DFT results

Compound & Space group & Case & Method & K$_0$ [GPa] \\
\hline
LaHg$_2$ & P6/mmm, #191 & - & r2SCAN meta-GGA & 58 \\
Ti$_3$Ta$_2$Al$_{12}$Si$_3$ & I-4m2, #119 & no spin & DFT (PBE) & 122 \\